crystal & space group & method & result \\
\hline
MnNi$_{3}$Cu & C2 & r²SCAN & calculated energy band gap 0.00 eV \\
RbPbClF$_{2}$ & Cmcm & r²SCAN & average Bader volume of Rb 24.9 Å3; average Bader volume of Pb 24.3 Å3; average Bader volume of Cl 35.6 Å3; average Bader volume of F 15.3 Å3 \\
Mg$_{3}$CoO$_{4}$ & Cmmm & r2SCAN+U & Weiss temperature 37 K \\
Na$_{2}$SrPuBr$_{8}$ & P2/m & r2SCAN+U & shortest Pu–Br bond length 2.76 Å; shortest Na–Br bond length 2.85 Å; shortest Sr–Br bond length 2.93 Å \\